Calculated properties

[RPBE] Ni segregated to a substitutional site at the Σ5 (210)[001] STGB in fcc Cu, one Ni atom per 0.14 nm² of boundary, pulled along its normal at 0 K with the lateral lattice held, 30-site bicrystal 3.6 Å across at its narrowest with boundaries 12 Å apart, strain counted from the clean bicrystal's length, tension positive (remark: the boundary hardly binds this guest, so it's unlikely to reach this coverage; not fully relaxed): normal component of stress at 17.25% extension = 9.5 GPa, normal component of stress at 18% extension = 9.4 GPa